Computed values

Compound	Space group	System	Theory	Result
Mn6Ni16P7	Fm-3m, #225	V_Ni× defect, Wyckoff position 32f (0.12, 0.12, 0.12), in the Ni-rich limit	r2SCAN meta-GGA	formation energy of the unrelaxed defect 0.93 eV; variation of the total magnetic moment 0.3 Bohr magnetons
Ti3AlC2 MAX phase	-	V_C× defect, C-rich regime	r2SCAN meta-GGA	formation energy of the unrelaxed defect 3.02 eV; variation of the total magnetic moment 0.0 Bohr magnetons
LaPt5	P6/mmm, #191	V_La× defect, La-rich regime	r2SCAN meta-GGA	formation energy of the unrelaxed defect 6.54 eV; variation of the total magnetic moment 0.0 Bohr magnetons
ordered Cd0.5Zn0.5Te	P-4m2, #115	V_Te× defect, Te-rich regime	r2SCAN+rVV10	formation energy of the unrelaxed defect 4.07 eV; variation of the total magnetic moment 0.0 Bohr magnetons
WMoO6	Amm2	neutral O vacancy, site 4e at 0.5 0.24 0.34, O-rich	r2SCAN meta-GGA	formation energy of the unrelaxed defect 5.34 eV; variation of the total magnetic moment 0.0 Bohr magnetons
Ho2ReC2	Pnma	neutral C vacancy, site 4c at 0.32 0.25 0.05, C-rich	r2SCAN meta-GGA	formation energy of the unrelaxed defect 1.82 eV; net magnetic moment change without the 4f contribution 0.0 Bohr magnetons
Ta3Sb	Pm-3n, #223	V_Ta× defect, Ta-rich regime	r2SCAN meta-GGA	formation energy of the unrelaxed defect 2.73 eV; variation of the total magnetic moment 0.0 Bohr magnetons
Ga2GeO4	Ama2, #40	V_O× defect, Wyckoff position 4a at (0, 0, 0.11), O-rich limit	r2SCAN meta-GGA	formation energy of the unrelaxed defect 4.47 eV; variation of the total magnetic moment 0.0 Bohr magnetons
La4O4Se3	Amm2	neutral O vacancy, site 2b at 0.5 0 0.61, O-rich	r2SCAN meta-GGA	formation energy of the unrelaxed defect 7.04 eV
chalcopyrite CdGeP2	I-42d, #122	V_P× defect, P-rich regime	r2SCAN meta-GGA	formation energy of the unrelaxed defect 2.50 eV; variation of the total magnetic moment 0.8 Bohr magnetons
Mn2NbSe6	C2/m, #12	V_Se× defect, 4i, frac. coords. 0.14 0 0.52, μ_Se at the Se-rich limit	r2SCAN+rVV10	formation energy of the unrelaxed defect 1.33 eV; variation of the total magnetic moment 1.8 Bohr magnetons
HoFe4Al8	I4/mmm, #139	V_Al× defect, 8i, frac. coords. 0.34 0 0, μ_Al at the Al-rich limit	r2SCAN meta-GGA	formation energy of the unrelaxed defect 2.44 eV; net magnetic moment change without the 4f contribution 1.3 Bohr magnetons